Simulation summary

Cu2SrGeS4(11-20) in #154 by DFT-r2SCAN (remark: may be polar) => surface formation energy 0.63 J m⁻²
Ga2Pt3Tm(10-12) in #194 by DFT-r2SCAN => surface formation energy 1.52 J m⁻²
Al2NbTi3(10-10) in #164 by DFT-r2SCAN => surface formation energy 2.33 J m⁻²
Zn3NiTi8(001) in #123, alternative slab cut, spin polarization off by DFT-r2SCAN => surface formation energy 1.80 J m⁻²